DFT results

At the MACE-MPA-0 (machine-learned potential) level, orthorhombic Li₂Al [Cmcm, #63] shows a formation energy of -0.1 eV/atom.
According to HSE06, tetragonal Rb₂TeCl₄Br₂ [I4/mmm, #139] has a formation energy of -1.3 eV/atom.
At the vdW-DF level, orthorhombic Mn₄Fe₃Pd [Fmmm, #69] shows a magnetic moment of 1.6 μ_B/atom.
At the SevenNet-0 (machine-learned potential) level, trigonal Co₂Al₃ [P-3m1, #164] (remark: without LO-TO splitting) shows a highest phonon wavenumber at q = 0 (without LO–TO splitting) of 324 cm⁻¹.
At the HSE12s+SOC level, CrOs3 [Pmmn] shows a density of states within about 0.2 eV of the Fermi energy of 0.664 states/eV per atom.
According to LDA, monoclinic Sr₆LiMgIn₄ [C2/m, #12] (-1.5% uniaxial strain along [100]) has a density of states within about 0.4 eV of the Fermi energy of 0.715 states/eV per atom.
At the PET-OMat-S (machine-learned potential) level, TaW2Co [Fm-3m] (remark: not the ground state) shows a compression modulus of 222 GPa.
At the PBEsol level, BiNbO4 [P-1] (+1% biaxial strain in the (010) plane, other dimensions held) shows an energy relative to the unstrained structure of 1.659 meV per atom and an average of the two in-plane principal stresses (tension taken as positive) of 2.168 GPa.